First-principles data

Crystal, Space group, Case, Theory, Remark, Result
Ca2TiRuO6, P4/mmm, on the lattice of Sr2TiRuO6, DFT-PBE, -, DOS within ~0.2 eV of E_F 0.359 states/eV per atom; degree of spin polarisation around E_F 24.79 %
In₄P₂NSb, "R3m, #160", -0.5% isotropic strain within the (0001) plane, DFT-r2SCAN, -, DOS within ~0.2 eV of E_F 0.110 states/eV per atom; strain energy E_s 0.600 meV/atom; direction-averaged in-plane stress σ_ip (positive for tension) -0.625 GPa
vanadium niobium nitride V₂NbN₃, "P-6m2, #187", at the lattice parameters of Ta₂NbN₃, DFT-PBE, doubtful, DOS within ~0.2 eV of E_F 0.164 states/eV per atom
ThRh2Si2, I4/mmm, -1.2% biaxial strain in the (100) plane, DFT-PBEsol, -, DOS within ~0.2 eV of E_F 0.514 states/eV per atom; strain energy E_s 4.610 meV/atom; direction-averaged in-plane stress σ_ip (positive for tension) -3.731 GPa
titanium vanadium oxide TiVO₄, -, "freestanding sheet, biaxially strained in plane by +1.6%", LDA (VWN), -, DOS within ~0.2 eV of E_F 0.600 states/eV per atom; degree of spin polarisation around E_F 99.07 %; highest spin magnetic moment among all atomic sites 0.836 μB
vanadium ruthenium cobalt silicide V₃RuCo₂Si₃, "Imm2, #44", -2.4% isotropic strain within the (001) plane, DFT-PBEsol, -, DOS within ~0.2 eV of E_F 0.474 states/eV per atom; strain energy E_s 14.14 meV/atom; direction-averaged in-plane stress σ_ip (positive for tension) -6.786 GPa
hafnium tungsten carbide Hf₄WC₅, "R-3m, #166", +0.5% isotropic strain within the (0001) plane, DFT-PBE, -, DOS within ~0.2 eV of E_F 0.197 states/eV per atom
strontium hafnium ruthenium oxide Sr₂HfRuO₆, "I4/m, #87", -, DFT-PBE, -, DOS within ~0.2 eV of E_F 0.267 states/eV per atom; degree of spin polarisation around E_F -98.13 %; highest spin magnetic moment among all atomic sites 1.406 μB